Computed values

rhombohedral NiSnF6 in R-3, rhombohedral by PBEsol+SOC -> maximum atom-resolved spin moment 1.689 μB, maximum absolute local orbital moment 0.168 μB
rhombohedral SrMoF6 in R-3, rhombohedral by HISS -> maximum atom-resolved spin moment 1.306 μB
monoclinic Gd2OS2 in P21/c, monoclinic by HSE06 -> maximum atom-resolved spin moment 6.937 μB
orthorhombic CaV2O5 in Pmmn, orthorhombic by TASK (remark: not the ground state) -> maximum atom-resolved spin moment 1.106 μB